{"compound": "amorphous SiO2 surface with an OH density of 4.1 nm⁻²", "system": "reaction Hhfac → hfac* + H* (by O-H scission, opening one of the surface's Si-O bonds; Hhfac = hexafluoroacetylacetone (enol)), 1.45 nm² periodic slab, gas held at 10 Pa", "method": "transition-state theory on r2SCAN+rVV10", "remark": "this method missed its lab check on sticking probabilities; one patch of a glass that a learned potential made; the product can fall back, so it assumes a further step that takes 1 s; the slab has a lower form; with estimated vibrations", "log10 of the net rate per site in s⁻¹ at 150 °C, ignoring competing reactions": -12.0, "log10 of the net rate per site in s⁻¹ at 250 °C, ignoring competing reactions": -12.9, "log10 of the net rate per site in s⁻¹ at 350 °C, ignoring competing reactions": -13.5, "log10 of the net rate per site in s⁻¹ at 450 °C, ignoring competing reactions": -13.9}
{"compound": "amorphous Si3N4 with 4.3×10¹⁴ cm⁻² NH2 and 4.3×10¹⁴ cm⁻² NH", "system": "reaction Mo(CO)6 → MoC6O6(NH2)* (in which the surface's Si-N bond parts, with what it took from the surface in brackets) at a full inhibitor layer of acetylacetone (enol) (bound by Hacac + NH2* → C5H7O2* + NH3; 3.4 per nm²), less one molecule per cell,, 1.16 nm² periodic slab, gas held at 10 Pa", "method": "transition-state theory on rev-vdW-DF2//r2SCAN+rVV10", "remark": "not checked against measurements; an unconfirmed saddle; its edge-sharing tetrahedra may be unusually reactive; one patch of a glass that a learned potential made; the product can fall back, so it assumes a further step that takes 1 s; the slab has a lower form; with estimated vibrations", "log10 of the net rate per site in s⁻¹ at 150 °C, ignoring competing reactions": -17.8, "log10 of the net rate per site in s⁻¹ at 250 °C, ignoring competing reactions": -16.9, "log10 of the net rate per site in s⁻¹ at 350 °C, ignoring competing reactions": -16.4}